Computed values

| Formula | Symmetry | Method | Result |
|---|---|---|---|
| rhombohedral CsHgAs3O6 | R3 | r²SCAN | mass per unit volume 4.920 g/cc; average nearest-neighbor distance 1.905 angstrom; unit-cell edge length a 9.801 angstrom; cell parameter along the c axis 7.964 angstrom; average distance from the Hg site to its 3 nearest neighbors 2.420 angstrom |
| monoclinic Hg2Mg4S2Te3Se | Cm | r²SCAN | mass per unit volume 4.838 g/cc; average nearest-neighbor distance 2.593 angstrom; unit-cell edge length a 22.61 angstrom; unit cell dimension b 4.368 angstrom; cell parameter along the c axis 7.550 angstrom; conventional-cell β 109.4 deg |